Computed values

- NiSnO3 (R-3, No. 148): Boltzmann equation in r2SCAN+U (remark: without scattering by spins) κ_lat anisotropy ratio (max/min) at 300 K from BTE calculations using r2SCAN with a Hubbard U correction 1.06, minimum over directions of the lattice thermal conductivity κl at 300 K from Boltzmann transport using r2SCAN with a Hubbard U correction 13.69 W/(m K), average κ_lat (r2SCAN+U, 300 K) 14.0 W/(m K)